Sr5Ti4O13 in the Ruddlesden-Popper structure with potassium on strontium sites and tantalum on titanium sites (2 K and 2 Ta in 2 formula units) (lowest-energy config. found, stress σ = 0, s.g. C2) was studied in r2SCAN+rVV10 (remark: not checked against measurements), where its effective coordination number of K equals 8.7, its largest displacement of K from its ideal site equals 0.14 Å, its mean bond length of Ti equals 1.946 Å, its shortest bond of Ti equals 1.782 Å, its effective coordination number of Ti equals 5.8 and its largest displacement of Ti from its ideal site equals 0.21 Å.